[rigid-ion Morse (force field)] ScAlO₃ (C2/m): lowest q = 0 optical phonon frequency ν_opt (minus sign if imaginary) = 137.5 cm⁻¹
[DFT (PBE)] La₂PtAlSn₂ (Imm2): lowest q = 0 optical phonon frequency ν_opt (minus sign if imaginary) = -29.92 cm⁻¹
[r2SCAN meta-GGA] AlZrCN (P4/mmm), biaxially strained by +1.5% in the (001) plane: lowest q = 0 optical phonon frequency ν_opt (minus sign if imaginary) = -37.03 cm⁻¹
[DFT (PBE)] Cd₃Hg₂S₃Se₂ (R3m), biaxially strained by -0.5% in the (0001) plane: lowest q = 0 optical phonon frequency ν_opt (minus sign if imaginary) = 18.86 cm⁻¹